{"compound": "C16H24Br2O8", "space_group": "P-1, no. 2", "method": "r²SCAN+rVV10", "bulk modulus B_0 [GPa]": 14}
{"compound": "manganese antimony telluride (MnSb2Te4)", "space_group": "C2/m, no. 12", "method": "r²SCAN+rVV10", "m_e* along b [mₑ]": 0.34, "effective mass m_n* for electrons 9° away from [10−1] [mₑ]": 0.52, "effective mass m_n* for electrons 18° away from [101] [mₑ]": 0.85}